Simulation summary

A Ga atom (bonded to 4 O; 3.30 Å from the defect) at interstitial H (charge -1; as a hydroxyl; nearest metals Zn at 2.6 Å, Zn at 2.7 Å, In at 2.7 Å, Ga at 3.1 Å and Ga at 3.3 Å) in amorphous InGaZnO4 (a-InGaZnO4) was studied in HSE06 on r²SCAN geometries (remark: such values missed their lab check; a learned potential made the glass; metals trap two of the electrons, and in HSE06 such forms are almost never as stable as charge +1; includes a lasting rearrangement of the glass; the sign means little, as η is near 1), where its C_Q (e²qQ/h) of ⁷¹Ga equals -15.7 MHz.